Calculated properties

The (11-20) face of hexagonal CaGa2LaPd4 (P-6m2, hexagonal) (slab thickness = 8.7 Å) was studied in HSE06 hybrid DFT (remark: doubtful: it includes the strain energy of another functional's geometry), where its specific surface energy equals 1.1 J/m2.
Within HSE06 hybrid DFT, the (100) surface of YIrPtSi2 (P4/nmm) (4.1 Å film) is found to have a vacuum work function of 4.4 eV.